Simulation summary

vacancy-compensated Pr-doped ZrO₂ (monoclinic, P21/c) with 12.5% Pr on cation sites and 3.12% vacancies on O sites, stress-free, one quasi-random Zr28Pr4O62 cell by r2SCAN+rVV10 → mean Bader charge of Pr 2.22 e, mean Bader charge of Zr 2.67 e, mean Bader charge of O -1.35 e